Simulation summary

| compound | symmetry | method | result |
|---|---|---|---|
| CuScSnS3 | Cmc21 | r2SCAN | C44 20.1 GPa; C55 23.2 GPa; C66 44.9 GPa |
| BaGa2Te2S2 | Cccm | HSE06 | theoretical energy gap 2.15 eV |
| ScPt2Si3 | #12 | r2SCAN | interband part of Im ε(ω) at a photon energy of 0.5 eV 48; interband part of Im ε(ω) at a photon energy of 0.75 eV 30; interband part of Im ε(ω) at a photon energy of 1 eV 22; interband part of Im ε(ω) at a photon energy of 1.25 eV 18; interband part of Im ε(ω) at a photon energy of 1.5 eV 15; interband part of Im ε(ω) at a photon energy of 2 eV 17 |
| AgNpBr6 | #12 | r2SCAN+rVV10 | effective hole mass in the layer plane 1.5 m0; density of states effective mass of holes 2.4 m0; VB effective density of states at 300 K 9.2e+19 cm⁻³; E(VB) − E(VB−1) in the spin channel of the valence-band maximum 0.10 eV; energy distance to the opposite-spin VBM 0.01 eV |
| MnV3Se8 | #186 | HSE06 | theoretical energy gap 0.00 eV |
| Ba2BiZnO5 | Cmc21 | r2SCAN | resistivity–mean free path product along the worst axis 915 ×10⁻¹⁶ Ω m² |
| Ca2Ni3CuGa4 | #115 | r2SCAN | DOS(EF) 0.51 per eV per atom |
| Hf4Cu2S | #12 | r2SCAN | spectral extent of optical hyperbolicity 0.00 eV; mean imaginary dielectric constant ε₂ due to interband transitions at wavelengths of 800 to 2500 nm 37 |